Calculated properties

According to r2SCAN, the (11-20) surface of In2Ga2N3As (P3m1) (3.5 Å film) has a surface energy of 0.66 J/m². According to PBEsol, the (010) monoclinic WGeAs surface (C2/m, no. 12) (6.5 Å thick) has a surface energy of 1.88 J/m². According to rev-vdW-DF2, the (100) tetragonal BaPdGeSi2 surface (I4mm, no. 107) (8.8 Å thick) has a surface energy of 0.90 J/m². At the SevenNet-0+D3(BJ) (machine-learned potential) level, the (100) surface of K4H3F (I4/mmm) (13.7 Å film) shows a surface energy of 0.24 J/m². According to vdW-DF-cx, the (10-10) surface of CoNi2Cu2 (P-3m1) (8.6 Å film) (remark: doubtful: it includes the strain energy of another functional's geometry) has a surface energy of 2.93 J/m². According to r2SCAN, the (11-20) surface of Rb2YScS4 (P-3m1) (9.8 Å film) has a surface energy of 0.60 J/m². According to mBEEF, the (100) tetragonal TbAg2Si2 surface (I4/mmm, no. 139) (4.1 Å thick) has a surface energy of 1.18 J/m². At the WC level, the (001) facet of orthorhombic ruthenium dinitride (RuN2) (Pnnm, no. 58) (6.7 Å thick) shows a surface energy of 1.88 J/m². According to PET-OMat-S (machine-learned potential), the (11-20) hexagonal ScCuIn surface (P6_3/mmc, no. 194) (6.7 Å thick) has a surface energy of 1.28 J/m². According to PET-MAD-S 1.6 (machine-learned potential), the (110) cubic Ba2ZnIn surface (Fm-3m, no. 225) (5.8 Å thick) has a surface energy of 0.44 J/m². At the SevenNet-l3i5 (machine-learned potential) level, the (001) tetragonal Cs2HgF4 surface (I4/mmm, no. 139) (7.1 Å thick) shows a surface energy of 0.12 J/m². At the HSE06 level, the (100) surface of Au3Ag2In (Pmmn) (4.8 Å film) (remark: doubtful: it includes the strain energy of another functional's geometry) shows a surface energy of 0.69 J/m². At the r2SCAN level, the (110) tetragonal CrMn2Ga surface (P4/mmm, no. 123) (8.0 Å thick) (remark: doubtful) shows a surface energy of 1.92 J/m². According to HSE12s, the (100) orthorhombic In2Te surface (Cmcm, no. 63) (6.5 Å thick) (remark: doubtful: it includes the strain energy of another functional's geometry) has a surface energy of 0.23 J/m². According to PBEsol+SOC, the (11-20) rhombohedral RbNdO2 surface (R-3m, no. 166) (3.6 Å thick) has a surface energy of 0.63 J/m². According to PBEsol, the (100) monoclinic TaW5 surface (C2/m, no. 12) (4.8 Å thick) has a surface energy of 4.55 J/m². At the HSE12s level, the (110) tetragonal TaAu4 surface (I4/mmm, no. 139) (8.2 Å thick) (remark: doubtful: it includes the strain energy of another functional's geometry) shows a surface energy of 1.41 J/m². At the r2SCAN+rVV10 level, the (010) monoclinic CoCu2Al surface (C2/m, no. 12) (6.7 Å thick) (remark: doubtful: it includes the strain energy of another functional's geometry) shows a surface energy of 2.26 J/m². At the HSE06 level, the (11-20) rhombohedral Sc2In2S surface (R-3m, no. 166) (3.5 Å thick) (remark: doubtful: it includes the strain energy of another functional's geometry) shows a surface energy of 0.89 J/m². At the r2SCAN level, the (001) monoclinic Rh2Pt5 surface (C2/m, no. 12) (6.1 Å thick) shows a surface energy of 2.20 J/m². According to LDA, the (100) tetragonal Cs2GeCl5Br surface (I4mm, no. 107) (11.0 Å thick) (remark: doubtful: it includes the strain energy of another functional's geometry) has a surface energy of 0.17 J/m². At the PBEsol level, the (010) monoclinic Sc6Sb3AsSe2 surface (C2/m, no. 12) (11.8 Å thick) shows a surface energy of 1.02 J/m². According to HISS, the (100) orthorhombic SrZn3 surface (Pmmn, no. 59) (6.4 Å thick) (remark: doubtful: it includes the strain energy of another functional's geometry) has a surface energy of 0.74 J/m². According to WC, the (110) tetragonal PdAu8 surface (I4/mmm, no. 139) (6.1 Å thick) (remark: doubtful: it includes the strain energy of another functional's geometry) has a surface energy of 1.51 J/m².